HSE06+D3 run on AsF3 (space group Ama2) finished: average volume per atom = 17 Å³/atom
rev-vdW-DF2 run on SiTe (space group Imma, no. 74) finished: average volume per atom = 31 Å³/atom
DFT-PBEsol run on CuPdSn6 (space group R-3, no. 148), lattice parameters set to CuAuSn6 values finished: calculated electronic band gap = 0.0 eV
hybrid DFT (HSE06) run on FeAgO4 (space group I-4, no. 82), ε_biax = +1.6% in the (100) plane (remark: doubtful) finished: calculated electronic band gap = 0.6 eV